DFT results

| crystal | space group | system | functional | remark | result |
|---|---|---|---|---|---|
| In2CuAsS2 | I-4m2, No. 119 | - | DFT (r2SCAN) | may be too low, without LO-TO splitting | maximum phonon wavenumber 321 cm^-1 |
| CuAgPS4 | I-4, No. 82 | at 300 kelvin | DFT (r2SCAN) | - | ω at 50% κ_ph accumulation (100 nm grains) 35 cm^-1; ω at 90% κ_ph accumulation (100 nm grains) 93 cm^-1 |
| CrTmTeO6 | P-31c, No. 163 | - | r2SCAN+U | 4f levels left out | calculated bandgap energy 3.18 eV |
| InNi2Ti2Sb | I-42d, No. 122 | - | DFT (r2SCAN) | - | root-mean-square displacement of titanium along the c axis at 298 K 0.069 Å; root mean square atomic displacement (Ti, ⊥ c, 298 K) 0.069 Å; root-mean-square displacement of nickel along the c axis at 298 K 0.068 Å; root mean square atomic displacement (Ni, ⊥ c, 298 K) 0.068 Å; root-mean-square displacement of indium along the c axis at 298 K 0.069 Å; root mean square atomic displacement (In, ⊥ c, 298 K) 0.069 Å |